With PBE+D3, we obtain for InGa2P3 (space group I-4m2) a calculated smallest direct gap of 1.387 eV.
Calculations on CdCoF<sub>4</sub> (space group Cmmm, no. 65) (opposite spins on successive (110) layers) with rSCAN yield a net magnetization of 0.00 μB per atom.
Calculations on Hf<sub>2</sub>VNi (space group P4/mmm, no. 123) with MACE-MPA-0 (machine-learned potential) yield a minimum optical phonon frequency ω<sub>min</sub> at the Γ point (imaginary modes negative) of 70.10 1/cm.
With r2SCAN meta-GGA, we obtain for SrCa<sub>3</sub>Zn<sub>2</sub>As<sub>4</sub> (space group Amm2, no. 38) a CBM effective mass of 0.82 m0.